DFT results

intermetallic Pd2Sn (Pnma) / r2SCAN-L / electronic density of states near the Fermi level (within about 0.4 eV): 0.351 states/eV per atom
SiSb2Te4 (R-3m), nanosheet, 2-layer stack / optPBE-vdW / harmonic mean of the directional hole effective masses: 0.337 m₀
intermetallic CaAu2GaAl, (100) thin film, thickness ≈ 8 Å, Zn substituted for the outermost Al / HSEsol+SOC / electronic density of states near the Fermi level (within about 0.2 eV): 0.426 states/eV per atom
intermetallic V3PdCu (I4mm), Cu_Pd^{0} defect, 25-atom supercell / WC / electronic density of states near the Fermi level (within about 0.4 eV): 0.904 states/eV per atom
intermetallic ZrRhAl5 (P4/mmm) / DFT-PBEsol / electronic density of states near the Fermi level (within about 0.4 eV): 0.322 states/eV per atom
intermetallic YRuAl11 (P-1), v_Al^{0} defect (next to 9 Al, 1 Ru and 2 Y), 26-atom supercell / HSEsol+SOC / electronic density of states near the Fermi level (within about 0.4 eV): 0.330 states/eV per atom
Hf3ZnGa3 (C2/m), Cd substituting for Ga (next to 1 Ga, 5 Hf and 3 Zn), 1 in 18 / MS1 / electronic density of states near the Fermi level (within about 0.4 eV): 0.501 states/eV per atom
intermetallic Mg4Au3Ga (P4/mmm) / PBEsol+D3(BJ) / calculated band gap: 0.00 eV
CsNaHgF6 (P312) / DFT-PBEsol / volume: 20.9 Å^3/atom
Au2C3SeS2 (P-1) / DFT-PBEsol / avg. NN distance (Se): 1.932 angstrom
CuO2Br, (11-20) thin film, slab thickness of about 9 Å, indexed in the ordered cell, Cu atoms nearest the surface replaced with Ni / DFT-HSE06 / calculated band gap: 0.00 eV
Ti3Pd5 (P4/mmm), Cd substituting for Pd (next to 2 Pd and 8 Ti), 1 in 20 / DFT-r2SCAN / substitution energy E_sub: 1.09 eV